Simulation summary

| crystal | space group | case | functional | static ω(Γ) of the lowest optical branch at T = 300 K (SCPH, MLIP) [1/cm] |
|---|---|---|---|---|
| A15 Nb3Pt | Pm-3n | temperature: 300 | PET-OMAD, anharmonic (SCPH), static frequency at 300 K (on a structure that the potential relaxed and DFT didn't) | 91 |
| CaCu2HgCl6 | R-3 | temperature: 300 | PET-OMAD, anharmonic (SCPH), static frequency at 300 K (on a structure that the potential relaxed and DFT didn't) | 38 |